c-elemental silicon, Ni_i-Ga_Si pair, charge 0, spin 1/2, about Cs symmetry, nucleus: Ni with 5 Si at 2.31 to 2.36 Å and 1 Ga at 2.37 Å, part of the defect and with the most spin; HSE06 (remark: transition-metal guests' couplings missed their lab check; much of the isotropic part may be the PAW potential's error; the orbital term is left out, and may be large); principal component of A(⁶¹Ni) with the smallest absolute value 7.84 MHz; principal component of A(⁶¹Ni) with the second-largest absolute value 8.93 MHz; ⁶¹Ni A-tensor principal value of greatest magnitude 149 MHz; core spin-polarization part of the ⁶¹Ni Fermi contact interaction 47.1 MHz